First-principles data

| Crystal | Symmetry | System | expt. | Theory | Remark | Result |
|---|---|---|---|---|---|---|
| GaAl₂Bi₃ | P3m1 | - | - | DFT (PBEsol) | - | computed band-gap energy 0.00 eV |
| M-type LuTaO4 | C2/c | +0.5% biaxial strain in the (001) plane | - | PET-OMat-S (machine-learned potential) | - | strain energy per atom 0.434 meV/atom; average in-plane stress (σxx + σyy)/2 (tensile > 0) 1.184 GPa |
| Cs₂InCrCl₆ | Fm-3m | - | - | MVS | not the ground state | magnetic moment 0.30 μB per atom |
| BaCrF₆ | R-3m | FM | - | HSEsol | - | magnetic moment 0.25 μB per atom |
| rock-salt GeTe | - | - | GeTe (R3m): optical gap = 0.8 eV (crystalline, approximate absorption edge, probably Burstein-shifted above the true gap) | WC | - | computed band-gap energy 0.23 eV |
| RhSn2 | Cmce | -2% uniaxial strain along [100] | unstrained RhSn2 (C16, I4/mcm): band gap = 0 eV (a metal, no gap) | HSE12 | - | computed band-gap energy 0.00 eV |
| Sc2Pd3ZnSi4 | P-4m2 | - | - | DFT (PBEsol) | - | electronic DOS in a window of about ±0.2 eV centered on the Fermi energy 0.309 states/eV per atom; GH 52.26 GPa; polycrystalline Young's modulus (Hill) 139.4 GPa; elastic stiffness c11 181.3 GPa; elastic stiffness c12 106.6 GPa; elastic stiffness c13 115.4 GPa |
| Sc₄PdAu₂Ga | R-3m | - | - | HSE12s | - | computed band-gap energy 0.00 eV |
| In₂AlBP₄ | Amm2 | - | - | DFT (r2SCAN) | - | heat of formation -0.23 eV per atom |
| MoH3F3 | R3m | at 4 GPa | - | r²SCAN+D3(BJ) | - | conduction-band effective mass 2.88 m_e |
| TiMo2S8 | P-3m1 | - | - | rev-vdW-DF2 | doubtful: the gap is so narrow that the bands may be inverted | conduction-band effective mass 2.82 m_e |
| MgScTi4Co6 | I4/mmm | - | - | optB88-vdW | - | magnetic moment 0.19 μB per atom |